DFT results

crystal & symmetry & functional & result \\
\hline
KNbOBr2Cl2 & No. 5 & r2SCAN+rVV10 & formation energy relative to the convex hull 1 meV atom⁻¹; crystal binding energy relative to isolated atoms 4.21 eV/atom; density 3.52 g/cc \\
Bi2CuPaS6 & No. 146 & r2SCAN+rVV10 & hole eff. mass (ab plane) 1.9 m0; mh* along c 4.2 m0 \\